r²SCAN with HSE06 band edges predicts that La_Ba in Ba2ZnN2 (space group I4/mmm, no. 139) (in the growth environment that most promotes this defect) (remark: further charges may be stable) has a formation energy for EF in the middle of the band gap of -0.20 eV.